Computed values

Task: estimate the LDA result for intermetallic Cu$_{5}$ZnAl$_{2}$ (Cmmm) (at the lattice parameters of Ni$_{5}$ZnAl$_{2}$).
Answer: density of states within about 0.2 eV of the Fermi level 0.229 states/eV per atom

Q: What does rev-vdW-DF2 give for Hf3S2Se2Te2 (P3m1) (-0.75% biaxial strain in the (0001) plane)?
A: The density of states within about 0.2 eV of the Fermi level is 0.228 states/eV per atom.

Task: estimate the PBEsol result for intermetallic RuCoAl$_{2}$ (Cmmm).
Answer: density of states within about 0.2 eV of the Fermi level 0.641 states/eV per atom, shear modulus (Hill average) 118.2 GPa, Young's modulus (Hill average) 297.2 GPa, Poisson's ratio (Hill average) 0.258, longitudinal speed of sound in a polycrystal 7.080 km/s and transverse speed of sound in a polycrystal 4.045 km/s

Q: What does r2SCAN give for intermetallic TaNi$_{2}$Ga (P4/mmm) (at the lattice parameters of VNi$_{2}$Ga)?
A: The density of states within about 0.2 eV of the Fermi level is 0.614 states/eV per atom, the mean Fermi velocity is 4.794 10⁵ m/s, the Drude plasma energy (mean over directions) is 6.657 eV, the Drude plasma energy (in the basal plane) is 6.941 eV, the Drude plasma energy (along c) is 6.050 eV and the resistivity times mean free path, ρλ (mean over directions) is 6.698 10⁻¹⁶ Ω m².

Task: estimate the optB86b-vdW result for intermetallic Zr$_{4}$CdAg (P4/mmm).
Answer: density of states within about 0.2 eV of the Fermi level 0.966 states/eV per atom

Task: estimate the PBEsol result for CaPtNiSi$_{2}$ (calcium platinum nickel silicide) (I-4m2).
Answer: density of states within about 0.2 eV of the Fermi level 0.569 states/eV per atom, shear modulus (Hill average) 48.68 GPa, Young's modulus (Hill average) 129.1 GPa, elastic constant C11 192.1 GPa, elastic constant C12 61.72 GPa and elastic constant C13 100.9 GPa

Task: estimate the r²SCAN+SOC result for Sn3AuN (Pm-3m) (remark: doubtful).
Answer: density of states within about 0.2 eV of the Fermi level 0.618 states/eV per atom

Q: What does vdW-DF-cx give for C$_{4}$Si$_{2}$TaW (P3m1)?
A: The density of states within about 0.2 eV of the Fermi level is 0.331 states/eV per atom.

Task: estimate the r2SCAN result for NaCl-type InTe (biaxially strained by -2.4% in the (111) plane).
Answer: density of states within about 0.2 eV of the Fermi level 0.457 states/eV per atom, mean Fermi velocity 9.758 10⁵ m/s, energy relative to the unstrained cell 7.428 meV/atom and mean in-plane stress, positive in tension -1.725 GPa

Q: What does r2SCAN give for TiAl3-type InPd$_{3}$ (I4/mmm) (5 GPa)?
A: The density of states within about 0.2 eV of the Fermi level is 0.358 states/eV per atom and the mean Fermi velocity is 7.322 10⁵ m/s.

Task: estimate the LDA (VWN) result for intermetallic HfPt$_{2}$Ag (I4/mmm).
Answer: density of states within about 0.2 eV of the Fermi level 0.338 states/eV per atom and mean Fermi velocity 6.100 10⁵ m/s

Q: What does r2SCAN give for LaCuO (P4/nmm) (on the lattice of LaAuO)?
A: The density of states within about 0.2 eV of the Fermi level is 0.216 states/eV per atom.